Calculated properties

LiAuSe [Cmcm] | DFT (PBEsol) | mean electron mass: 0.34 m_e
HfTi3O8 [Immm], +1.6% uniaxial strain along [100], other dimensions held | DFT (PBEsol) | mean electron mass: 1.01 m_e
C6H8In2O4 [P-1] | TM | mean electron mass: 0.72 m_e
BaNiO2 [Cmcm], (100) plane strained biaxially by +2.4%, remaining dimensions unchanged | AK13 (remark: doubtful) | mean electron mass: 2.30 m_e